First-principles data

r2SCAN+rVV10 gives ordered Y2Se0.5S2.5 in Immm, No. 71 a shear modulus of 38.2 GPa, a Young's modulus of 98.2 GPa, a Poisson ratio of 0.29, a density of 4.03 g/cm³, a hydrostatic bulk modulus of 77.0 GPa and a universal anisotropy index of 0.48.
r2SCAN meta-GGA gives NaLa2(CO3)3F in P-6m2, No. 187 a shear modulus of 38.1 GPa, a Young's modulus of 101 GPa, a Poisson ratio of 0.33, a density of 4.26 g/cm³, a hydrostatic bulk modulus of 97.0 GPa and a universal anisotropy index of 0.78.
r2SCAN meta-GGA gives Mg17PdZn11 in Cm, No. 8 a volume of 18.1 Å³ per atom.
r2SCAN meta-GGA gives the 237Np Mössbauer spectrum of K3Sr2NpO6 in C2/m, No. 12 an isomer shift against NpAl2 (Np) of -36 mm/s.
r2SCAN meta-GGA gives LuOsB2 in Pnma a volume of 11.9 Å³ per atom.
r2SCAN meta-GGA predicts that SrY2In3 in P4/mmm, No. 123 has a unscreened plasma energy of free electrons of 3.64 eV, a least unscreened plasma energy over polarisations of 2.37 eV, a lowest plasmon of 11.80 eV, a plasmonic quality −ε1/ε2 at 633 nm of 0.22, a sunlight absorbed by an opaque piece of 40 % and a daylight through a 10 nm film of 22 %.
r2SCAN meta-GGA gives Pt3ZnB in C2/m, No. 12 a permittivity at 633 nm (ε1) of -3.4 and a permittivity at 633 nm (ε2) of 19.
r2SCAN meta-GGA predicts that Sc3Zr8 in C2/m, No. 12 has a resistivity times mean free path along worst axis of 15.0 ×10⁻¹⁶ Ω m².